Simulation summary

[r2SCAN+rVV10 and r2SCAN] Ba2 F2 Te2 Zn1 (P-4m2, #115): largest longitudinal e = 0.01 C/m², largest longitudinal d = 0.1 pC/N, largest shear d = 2.0 pC/N, size of hydrostatic d = 0.0 pC/N, largest longitudinal g = 1.2 mV m/N, largest thickness coupling k2 = 0.0 %